{"compound": "PtSnTe", "space_group": "P213", "method": "r2SCAN meta-GGA", "energy separation between the two highest valence bands [eV]": 0.44}
{"compound": "BOYS", "space_group": "R-3", "method": "r2SCAN meta-GGA", "energy separation between the two highest valence bands [eV]": 0.00}
{"compound": "CaTi2O5", "space_group": "Pbam", "method": "r2SCAN meta-GGA", "energy separation between the two highest valence bands [eV]": 0.00}
{"compound": "Sr(BH4)2", "space_group": "Pbcn", "method": "r2SCAN meta-GGA", "energy separation between the two highest valence bands [eV]": 0.15}